First-principles data

compound & symmetry & case & functional & remark & result \\
\hline
MnKSbI$_{6}$ & P312, trigonal & (11-20) surface, 15.1 Å slab & GGA-PBEsol & - & net magnetization 0.56 μB/atom \\
BaSrTe2 & R3m & (11-20) surface, 11.7 Å film & HSE & - & γ$_{surf}$ 0.51 J m⁻² \\
CrMoC$_{2}$ & P6$_{3}$/mmc, hexagonal & Co atom occupying a Cr lattice site (CoCr), with 25% cobalt & r²SCAN & - & lattice constant a 2.851 Å; unit-cell parameter c 10.68 Å; ⟨d$_{NN}$⟩ (dopant site, 6-fold coordination) 2.017 Å; volume change per atom -0.603 % \\
SnGe$_{2}$Te$_{3}$ & P3m1, trigonal & neutral O interstitial (O$_{\mathrm{i}}$), 24 atoms per supercell, pure elements as reference & MACE-MPA-0 (machine-learned potential) & doubtful: it includes the strain energy of another functional's geometry & formation enthalpy -1.31 eV \\
Pd$_{4}$W & R-3m, rhombohedral & - & HSE & - & calculated band-gap energy 0.00 eV \\
CdPb$_{5}$S$_{6}$ & P-3m1, trigonal & Ga atom occupying a Cd lattice site (GaCd), 1 of 4 replaced & r²SCAN & doubtful: the moment doesn't fit the electron count, so bands are partly filled on this k-mesh & total spin magnetic moment of the cell 0.778 Bohr magnetons; highest spin moment of any atom 0.213 Bohr magnetons \\
SrLi$_{2}$Na$_{2}$P$_{2}$ & R-3m, rhombohedral & (11-20) surface, 11.1 Å slab & r2SCAN+D3(BJ)-ATM & - & ionization potential 3.64 eV \\
CsCl-type CoSi & Pm-3m, cubic & Ta atom occupying a Co lattice site (TaCo), 1 of 16 replaced & HSE & - & density of states N(E) averaged over approximately E$_{F}$ ± 0.4 eV 0.162 states/eV per atom; spin polarization near the Fermi level 27.52 %; total spin magnetic moment of the cell 12.6 Bohr magnetons; highest spin moment of any atom 1.126 Bohr magnetons \\